According to DFT (r2SCAN), TlMgVO₄ (#146) has a ρ of 4.46 g/cm3, an energy relative to the most stable decomposition products of 40 meV atom⁻¹ and an E_coh per atom of 5.19 eV atom⁻¹.
According to HSE06+D3, PbPtS (#198) has a calculated E_gap of 0.5 eV.
According to DFT (r2SCAN), Li₄B₃N₃Se₂ (#155) has a calculated E_gap of 3.7 eV.
According to DFT (r2SCAN), MnCuAl2 (I4/mmm) has a ρ of 5.33 g/cm3, an energy relative to the most stable decomposition products of 67 meV atom⁻¹, an E_coh per atom of 3.79 eV atom⁻¹ and a density of states at the Fermi energy of 0.44 per eV per atom.
According to DFT (r2SCAN), RbNiCrF₆ (#216) has an atomic volume of 14 Å³/atom.
According to r2SCAN+rVV10, CsMoI₄ (#12) has a site magnetic moment (max.) of 2.35 μB and a magnetization of 0.14 T.
At the DFT (r2SCAN) level, RbBiS₂ (#166) shows an atomic volume of 29 Å³/atom.
At the DFT (PBE) level, Ba₂LaBiSe₂ (#139) shows an enthalpy of formation of -1.7 eV atom⁻¹.